Computed values

According to LDA, ordered Cd0.5Hg0.5Te [No. 123] has a density of states within about 0.2 eV of the Fermi level of 0.470 states/eV per atom.

At the PBEsol level, MnCoNi [No. 156] (+1.5% biaxial strain in the (0001) plane) shows a strain normal to the (0001) plane of -0.711 %.

At the PBEsol level, hexagonal GeO2 (+1% biaxial strain in the (0001) plane) shows an energy relative to the unstrained cell of 0.276 meV/atom and a mean in-plane stress, positive in tension of 0.652 GPa.

At the HSE06@PBE level, Li3PS4 [No. 121] (+1.5% biaxial strain in the (110) plane, other dimensions held) shows a calculated band gap of 3.86 eV.

At the PBEsol level, PtNiGa2 [No. 123] (+2.4% biaxial strain in the (001) plane) shows a volume of 13.4 Å³/atom.

According to PBE, cubic perovskite CsSrF3 has a lowest optical phonon at the zone centre (negative if imaginary) of 32.59 cm⁻¹, a mean electronic relative permittivity of 2.200, a long-wavelength refractive index (mean over directions) of 1.483 and a birefringence (extraordinary less ordinary index) of 0.000.

According to PBEsol, InGaAl2Sb4 [No. 156] (P3m1 order with 40% unlike pairs) has an energy relative to the P3m1 order with 20% unlike pairs of -0.827 meV/atom.

According to PBEsol, MgGeO3 [No. 155] (+2.4% biaxial strain in the (0001) plane) (remark: doubtful) has a hole mass (harmonic mean over directions) of 2.250 m_e.

According to PBE, BaAl2ZrO6 [No. 155] has a hole mass (harmonic mean over directions) of 1.097 m_e.

At the PBE level, ordered Hf0.4Zr0.6O2 [No. 139] (-1.5% biaxial strain in the (001) plane, other dimensions held) shows an electron effective mass of 0.81 m_e.

At the HSE06 level, SiO2 [No. 141] (at 9 GPa) shows a calculated band gap of 8.68 eV. When SiO2 (quartz, P3121) at ambient pressure is measured, the band gap is 9.0 eV (approximate).

At the PBE+D3(BJ) level, HfSn3S7Se [No. 6] (+1% uniaxial strain along [100]) shows an energy relative to the unstrained cell of 0.707 meV/atom and a uniaxial stress, positive in tension of 1.026 GPa.